Calculated properties

At the r2SCAN level, monoclinic CaGa$_{4}$O$_{7}$ (No. 15) shows an a-axis length of 13.15 Å, a b of 9.147 Å, a c of 5.636 Å, a density of 4.367 g/cm^3, a mean NN distance of 1.873 Å and a β (conventional cell) of 104.8 deg.
According to HSE06, IrAuS4 (P2/m) (+2.25% biaxial strain in the (001) plane, other dimensions held) has a mean NN distance of 2.290 Å, a minimum first-shell distance around Ir of 2.364 Å and a maximum distance from Ir to its first-shell neighbors of 2.396 Å.
According to LDA, orthorhombic HfSnZnN (No. 63) (remark: doubtful: it includes the strain energy of another functional's geometry) has a formation enthalpy of -0.4 eV/atom.
According to PBEsol, ErPdBi (F-43m) has a formation enthalpy of -0.9 eV/atom.
At the r2SCAN+D3(BJ) level, trigonal Ti$_{2}$TaS$_{2}$Se$_{4}$ (No. 156) shows a cell volume per atom of 22 Å3/atom.
According to TASK, LiSc2RuO6 (C2/m) has a net magnetization of 0.3 μ_B/atom.
At the HSE06 level, GaAl6Sb4As3 (R3m) shows a theoretical band gap E$_{g}$ of 1.0 eV.
According to r2SCAN+rVV10, monoclinic ordered SnS$_{0.5}$Se$_{1.5}$ (No. 8) has a theoretical lowest direct bandgap of 2.004 eV.
At the r2SCAN level, monoclinic Ag$_{2}$HgSiSTe$_{3}$ (No. 8) shows an average electron effective mass of 0.14 m₀.
At the PBEsol level, KScNb2O6 (I-42m) shows a theoretical band gap E$_{g}$ of 0.0 eV.
At the HSE06 level, rhombohedral CaReF$_{6}$ (No. 148) (under uniaxial strain of -2.4% in the [0001] direction, other dimensions fixed) shows a threshold energy for strong absorption (10 per micrometer) of 8.173 eV, a 589 nm reflectivity of 3.219 %, a refractive index at a wavelength of 589 nm of 1.437, an extinction coefficient at 589 nm of 0.000, a refractive index at a wavelength of 193 nm of 1.556 and an extinction coefficient at 193 nm of 0.022.
At the WC level, tetragonal CsRbOsO$_{4}$ (No. 82) shows a theoretical band gap E$_{g}$ of 1.4 eV.
According to HSE06+BSE, LaPtSbO6 (P-31m) (remark: doubtful) has a binding energy E$_{bind}$ of the lowest momentum-direct exciton of 0.771 eV.
According to HSE06+D3(BJ), monoclinic HfTaSnS$_{6}$ (No. 8) (at the lattice parameters of HfVSnS$_{6}$) has an average DOS within approximately ±0.2 eV of the Fermi level of 0.146 states/eV per atom.
According to PBEsol, MnRu2Al3 (P4/mmm) has a B$_{0}$ of 174 GPa.
At the HSE06 level, monoclinic ordered Cd$_{0.2}$Zn$_{0.8}$Se$_{0.6}$Te$_{0.4}$ (No. 8) (biaxially strained by +1.6% in the (001) plane, cell otherwise fixed) shows a theoretical lowest direct bandgap of 1.565 eV, a ΔE vs. the undeformed cell of 4.898 meV/atom and a direction-averaged in-plane stress σ$_{ip}$ (positive for tension) of 1.789 GPa.
According to CHGNet 0.3.0 (machine-learned potential), Fe14AlSn (Cmmm) (+2% biaxial strain in the (010) plane, other dimensions held) has a ΔE vs. the undeformed cell of 7.973 meV/atom and a direction-averaged in-plane stress σ$_{ip}$ (positive for tension) of 5.226 GPa.
At the PBEsol+D3(BJ) level, monoclinic C$_{7}$H$_{12}$Cl$_{6}$N$_{6}$O$_{6}$ (No. 5) shows a theoretical band gap E$_{g}$ of 4.0 eV.
According to WC, tetragonal AgAu$_{2}$InSn$_{2}$ (No. 115) has a formation enthalpy of -0.1 eV/atom.
At the PBEsol level, trigonal CsKNaP (No. 164) shows a lowest ω$_{opt}$(Γ) (< 0 if imaginary) of 41.56 cm-1.
According to r2SCAN, hexagonal Ti$_{4}$InN$_{2}$S (No. 187) (+1.2% biaxial strain parallel to (11-20)) has an average DOS within approximately ±0.2 eV of the Fermi level of 0.538 states/eV per atom, a ΔE vs. the undeformed cell of 4.029 meV/atom and a direction-averaged in-plane stress σ$_{ip}$ (positive for tension) of 3.952 GPa.
At the PBEsol+DMFT level, cubic VMnFeSn (No. 216) shows a largest persistent d-electron local moment in the paramagnet of 0.218 μB, a largest instantaneous d-shell moment m$_{inst}$ of 1.936 μB and a quasiparticle mass renormalization of 1.359.
According to rev-vdW-DF2, orthorhombic lanthanum bromide (No. 63) has a density of 5.131 g/cm^3, a mean NN distance of 3.023 Å, an a-axis length of 4.244 Å, a b of 12.49 Å, a c of 9.248 Å and an average La-site bond length (8 nearest neighbors) of 3.072 Å. When LaBr3 (hexagonal, P63/m) is measured, the density is 5.1 g/cm³ (298 K).
At the PET-OMAD-S (machine-learned potential) level, monoclinic Ga$_{4}$B$_{4}$As$_{6}$BiSb (No. 6) (remark: without LO-TO splitting) shows a highest-frequency Γ mode without LO–TO splitting of 643 cm-1.